{"formula": "a Si vacancy with added 2 H near the interface of SiO2 on the polar faces of 4H-SiC", "case": "0.7 Å into the 4H-SiC from interface 1, the Si face, (0001), of 4H-SiC against SiO2", "xc": "r2SCAN meta-GGA", "remark": "one site in one model; includes a wider rearrangement of the stack; its rebonding leaves an atom further out short of a bond; a broken-symmetry spin state; not checked against measurements", "energy released on binding 2 free H atoms at constant charge -1 [eV]": 8.24}